Ga7AlN8 (Cm), at 8 GPa / HSE06@PBE / theoretical band gap 3.7 eV
scheelite CaO4W / HSE06 hybrid DFT / theoretical band gap 5.7 eV
Nb2AlGa (Fdd2) / r2SCAN meta-GGA / theoretical band gap 0.0 eV
ordered GeSe0.6Te0.4 (C2/m, monoclinic), at 1.5 gigapascals / GW (G₀W₀@r2SCAN) (remark: doubtful: the gap is so narrow that the bands may be crossed or inverted) / theoretical band gap 0.1 eV
Al7PSb6 (I-4m2, tetragonal) / r2SCANh / theoretical band gap 1.6 eV
AlCuHg2Te4 (Pmn2_1, orthorhombic), uniaxially strained by -3% along [100] / HSE06 hybrid DFT / theoretical band gap 0.9 eV
Sc2Si4O11 (P-1), at 3 GPa / MGGAC / theoretical band gap 5.1 eV
Al4As5Ga2P (P3m1, trigonal) / HSE12 / theoretical band gap 2.2 eV